DFT results

Formula  Symmetry  Case  Functional  Result
CoAg$_2$AuIn$_2$  #115  at the lattice parameters of CoPd$_2$AuIn$_2$  PBEsol+DMFT  largest long-lived d-shell local moment in the paramagnetic state 0.579 μ_B; instantaneous d-shell moment (maximum over sites) 1.515 μ_B; quasiparticle mass enhancement factor m*/m$_b$ 1.643
MnRhCoSi  #216  biaxially strained by -1% in the (001) plane  PBEsol+DMFT  largest long-lived d-shell local moment in the paramagnetic state 3.564 μ_B; instantaneous d-shell moment (maximum over sites) 3.717 μ_B
NaRuBiSbO$_6$  #146  +2.4% biaxial strain parallel to (0001), zero out-of-plane strain  PBEsol+DMFT  largest long-lived d-shell local moment in the paramagnetic state 0.925 μ_B; instantaneous d-shell moment (maximum over sites) 1.395 μ_B
Co$_3$Pt$_2$Ni$_3$  #166  -  PBEsol+DMFT  largest long-lived d-shell local moment in the paramagnetic state 1.789 μ_B; instantaneous d-shell moment (maximum over sites) 1.967 μ_B
Fe2Pd3Ni3  Pmmm  -2% biaxial strain in the (001) plane  PBEsol+DMFT  largest long-lived d-shell local moment in the paramagnetic state 2.774 μ_B; instantaneous d-shell moment (maximum over sites) 2.924 μ_B
MnAu$_5$  #59  biaxially strained by -1.2% in the (100) plane  PBEsol+DMFT  largest long-lived d-shell local moment in the paramagnetic state 3.907 μ_B; instantaneous d-shell moment (maximum over sites) 3.986 μ_B
LaMnSb2  P4/nmm  -  PBEsol+DMFT  largest long-lived d-shell local moment in the paramagnetic state 3.585 μ_B; instantaneous d-shell moment (maximum over sites) 3.717 μ_B
MgFeIr$_2$  #225  -  PBEsol+DMFT  largest long-lived d-shell local moment in the paramagnetic state 2.799 μ_B; instantaneous d-shell moment (maximum over sites) 2.975 μ_B
Ca$_2$LuNi$_7$P$_3$  #119  at the lattice parameters of Ca$_2$LuPt$_7$P$_3$  PBEsol+DMFT  largest long-lived d-shell local moment in the paramagnetic state 0.203 μ_B; instantaneous d-shell moment (maximum over sites) 1.010 μ_B; quasiparticle mass enhancement factor m*/m$_b$ 1.561
Zn$_7$CuO$_8$  #123  biaxially strained by -2% in the (110) plane  PBEsol+DMFT  largest long-lived d-shell local moment in the paramagnetic state 0.915 μ_B; instantaneous d-shell moment (maximum over sites) 0.959 μ_B
TiVMo$_2$O$_6$  #146  +2% strain along the [0001] axis, no transverse cell relaxation  PBEsol+DMFT  largest long-lived d-shell local moment in the paramagnetic state 1.553 μ_B; instantaneous d-shell moment (maximum over sites) 2.147 μ_B
Ca$_2$Fe$_2$N$_3$  #12  -  PBEsol+DMFT  largest long-lived d-shell local moment in the paramagnetic state 0.881 μ_B; instantaneous d-shell moment (maximum over sites) 2.102 μ_B; quasiparticle mass enhancement factor m*/m$_b$ 1.908